Calculated properties

We ran LDA on CuAg₃Zn₂Si₂S₈ (C2) (remark: doubtful: it includes the strain energy of another functional's geometry) and found that its enthalpy of mixing ΔH_mix from the I4̄ end members Cu₂ZnSiS₄ and Ag₂ZnSiS₄ is 3.750 meV atom⁻¹.